DFT results

Q: What does r2SCAN with HSE06 band edges give for substitutional Ce on the In site in wurtzite InN (each chemical potential set to the energy per atom of the pure element) (remark: an unsure finite-size correction; not checked against measurements)?
A: The formation energy (EF = Eg/2) is -3.90 eV and the defect charge state q (EF at midgap) is 1 e.

Q: What does DFT-HSE06 give for Cu in an interstitial position in 2H-MoS2 (each chemical potential set to the energy per atom of the pure element) (remark: a lower state may be missing; not checked against measurements)?
A: The formation energy (EF = Eg/2) is 0.91 eV, the defect charge state q (EF at midgap) is 1 e, the formation energy at the VBM for charge state +1 is 0.19 eV and the formation energy at the VBM for charge state 0 is 1.44 eV.

Task: estimate the rev-vdW-DF2 with HSE06 band edges result for Zn in an interstitial position in 2H-MoSe2 (each chemical potential set to the energy per atom of the pure element) (remark: a lower state may be missing; not checked against measurements).
Answer: formation energy (EF = Eg/2) 1.51 eV and defect charge state q (EF at midgap) 0.00 e

Q: What does r2SCAN with HSE06 band edges give for substitutional Cl on the O site in fluorite CeO2 (each chemical potential set to the energy per atom of the pure element) (remark: not checked against measurements)?
A: The formation energy (EF = Eg/2) is 2.48 eV and the defect charge state q (EF at midgap) is 1 e.

Task: estimate the r2SCAN with HSE06 band edges result for H in an interstitial position in cubic Sc2O3 (each chemical potential set to the energy per atom of the pure element) (remark: a lower state may be missing; not checked against measurements).
Answer: formation energy (EF = Eg/2) 0.24 eV and defect charge state q (EF at midgap) 1 e

Task: estimate the DFT-HSE06 result for substitutional Mg on the Al site in Y3Al5O12 garnet (Wyckoff site 16a, coordination number 6 with O ligands, mean distance 1.92 Å, each chemical potential equal to the energy per atom of the pure element) (remark: not checked against measurements).
Answer: formation energy (EF = Eg/2) 1.94 eV, defect charge state q (EF at midgap) -1 e, formation energy at the VBM for charge state +1 3.52 eV and formation energy at the VBM for charge state -1 5.08 eV

Q: What does rev-vdW-DF2 with HSE06 band edges give for substitutional Sb on the Al site in 2H-AlN (each chemical potential set to the energy per atom of the pure element) (remark: an unsure finite-size correction; not checked against measurements)?
A: The formation energy (EF = Eg/2) is 6.63 eV and the defect charge state q (EF at midgap) is 2 e.

Task: estimate the DFT-HSE06 result for interstitial Mo in zinc-blende InAs (F-43m) (with the pure elements as reservoirs) (remark: a lower state may be missing; a hybrid suits this metal reservoir poorly; not checked against measurements).
Answer: formation energy (EF = Eg/2) 2.90 eV, defect charge state q (EF at midgap) 2 e, formation energy at the VBM for charge state +3 2.41 eV, formation energy at the VBM for charge state +2 2.48 eV and formation energy at the VBM for charge state +1 2.71 eV